First-principles data

Pt12AgZn3 (P4/mmm); DFT (r2SCAN); closest Pt–Pt contact distance 2.74 Å; nearest-neighbour Pt–Zn distance 2.74 Å; nearest-neighbour Pt–Ag distance 2.77 Å
BiGaRuO6 (P42nm); DFT (r2SCAN); bandgap pressure coefficient αP 20.9 meV/GPa; calculated band gap volume deformation potential -3.62 eV; logarithmic volume derivative of the magnetic moment 0.76; bulk modulus B 173 GPa
Cs2K2CdAs2 (R-3m); r2SCAN+rVV10 shifted to the HSE06 gap; RI at 589 nm (polarization ⊥ c) 2.67; refractive index nc at 589 nm 3.73
Ti5GaSi2 (I4/mcm); DFT (r2SCAN); electric field gradient Vzz at Ga 0.92 ×10²¹ V/m²; EFG asymmetry (Ga) 0.00; magnitude of the Ga quadrupole coupling constant 3.80 MHz; maximum gallium nuclear quadrupole resonance (NQR) frequency 1.90 MHz; electric field gradient Vzz at Si 1.85 ×10²¹ V/m²; EFG asymmetry (Si) 0.83